First-principles data

Crystal	Case	Method	Remark	Initial-state adsorption energy ΔE_ads (negative if energetically favourable) [eV]	Final-state energy with the by-product desorbed, referenced to the isolated reactants [eV]	Reaction energy from separated reactants to separated products at the most favorable site found [eV]	Energy change on going from infinitely separated reactants to surface-bound products, before any desorb [eV]	Energy change on desorption of the product molecule (adsorbed → gas) [eV]
α-cristobalite SiO2(101) surface with 4.9 single silanol groups/nm²	reaction B-O-H* + SiCl4 → B-O-SiCl3* + HCl (next cycle's ligand exchange; following O-H* + BCl3 → O-BCl2* + HCl and then O-BCl2* + H2O → O-BCl(OH)* + HCl and then O-BCl(OH)* + H2O → O-B(OH)2* + HCl; the grafted B is bonded to one O of the surface), in-plane supercell area of 1.63 nm²	HSE06-D3(BJ)//r2SCAN+rVV10	not checked against measurements	-0.52	-0.12	-0.28	-0.56	0.44